Computed values

a single Ru adatom on Co(0001) with Si in a quarter of its top layer
functional: RPBE
remark: the added element's arrangement is assumed
closest Co separation at the diffusion saddle point (lowest-barrier hop): 2.33 Å
perpendicular height at the transition state for the most favourable hop, referenced to the clean surface's highest atom: 1.80 Å
QTAIM (Bader) charge at the saddle point of the lowest-barrier hop: -0.04 e
magnitude of the adatom's Hirshfeld spin moment at the transition state of the lowest-barrier hop: 2.24 μB